| Compound | Symmetry | Theory | Remark | Excess enthalpy over a mechanical mixture of P4/mmm Ba₂TiSnO₆ and P4/mmm Sr₂TiSnO₆ [meV per atom] |
|---|---|---|---|---|
| orthorhombic BaSrTiSnO₆ | Pmmm, no. 47 | LDA+U | doubtful: the cell and its end members may not have kept one structure | 2.383 |